rev-vdW-DF2 on r2SCAN+rVV10 geometries run on B-doped silica glass with B/Si = 4/15 (simulated as Si30B8O72), reaction Si-O + H2O → Si-OH + H-O of one molecule with one Si-O bond, at one 1.63 Å bond picked as typical, with the attacked Si bonded to 4 O, and the leaving O to 2 Si at an angle of 124° to the bond (remark: barely checked against measurements; the glass is a bond-switching model; probably about 0.2 eV too low, to judge by coupled cluster on molecules; a higher saddle may lie on the way) finished: transition-state energy relative to the gas-phase molecule and pristine glass = 1.20 eV, barrier height from the molecule's lowest-energy configuration adjacent to the bond = 1.73 eV